Formula, Symmetry, Method, Transverse acoustic velocity v_T in polycrystalline form [km/s], Debye temperature derived from elastic moduli [K]
Ga5N3O3, "Pmm2, No. 25", HSE06, 3.191, 458.8